First-principles data

Within DFT (r2SCAN), a Ga atom (with a share of the trapped electrons; neighbours O at 1.87, 1.89 and 1.94 Å; nearest metal In at 2.95 Å; 1.7 Å from the defect) at an O vacancy (charge 0; the missing O was bonded to 1 In, 1 Ga and 1 Zn; nearest metals In at 1.7 Å, Ga at 1.7 Å, Zn at 2.4 Å, Ga at 3.0 Å and Zn at 3.7 Å) in amorphous InGaZnO4 of low density (4.75 g/cm³) (remark: not checked against measurements; a learned potential made the glass; with the core hole its sign may differ) is found to have an initial-state Ga 1s binding-energy shift (relative to its element's mean in the defect-free film) of 0.44 eV and an initial-state Ga 1s binding-energy shift (relative to the same atom without the defect) of 0.34 eV.